Formula & System & Method & Widest F–Mo–O angle [deg] \\
\hline
gaseous MoF5(OH)⁻ & doublet, anion of: pentafluoro(hydroxo)molybdenum & ωB97X-D3(BJ) & 179 \\